First-principles data

r2SCAN meta-GGA predicts that As on the Al site in manganese aluminum [Pm-3m] (1 in 16) (remark: doubtful) has a cell spin magnetic moment of 51.6 μ_B.
r2SCAN+D3(BJ)-ATM gives La on the Ba site in BaMg2Ga6 [Immm] (1 in 4) a substitution energy E_sub of -0.26 eV.
HSE06 hybrid DFT predicts that the (10-10) face of Sc4PdCu2Ga [R-3m] (4.0 Å film) has a calculated VBM–CBM gap of 0.00 eV.
HSE06 hybrid DFT gives the (100) face of WSi2C3 [I-4m2] (6.2 Å film) a calculated smallest direct gap of 0.779 eV.